Computed values

formula	system	theory	P-Si distance at the transition state (a bond that the reaction forms) [Å]	H-Si distance at the transition state (a bond that the reaction forms) [Å]	P-H distance at the transition state (a bond that the reaction breaks) [Å]	lower bound on the transition state's imaginary frequency [cm-1]
otherwise H-covered Si(001)-2×1 with rebonded SB steps	reaction PH3(g) → PH2* + H* (dissociative adsorption) at two neighbouring rebonded atoms at a step's foot (bare Si and bare Si), 4.73 nm² cell	r²SCAN+rVV10	2.26	2.13	1.54	227